reaction of Al(CH3CH(CH2)CH3)3Cl* with RuCl3* to give Al(CH3CH(CH2)CH3)2Cl* and Ru(CH3CH(CH2)CH3)Cl3* on the Al/Ru-terminated (110) surface of RuAl by harmonic transition-state theory on r2SCAN+rVV10//rev-vdW-DF2 (remark: the same calculation in rev-vdW-DF2 missed its lab check on barriers; the slab's lower magnetic state isn't used) => log10 of the forward rate constant in s⁻¹ (200 °C, per site at unit coverages) 6.1, log10 of the forward rate constant in s⁻¹ (300 °C, per site at unit coverages) 7.2, log10 of the forward rate constant in s⁻¹ (400 °C, per site at unit coverages) 7.9, log10 of the backward rate constant in s⁻¹ (300 °C, per site at unit coverages) -9.4